| crystal | symmetry | method | mean distance from Sn to its 5 nearest neighbours [Å] | mean distance from Si to its 5 nearest neighbours [Å] |
|---|---|---|---|---|
| K8SnSi3O12 | Pm | PBEsol | 2.000 | 1.772 |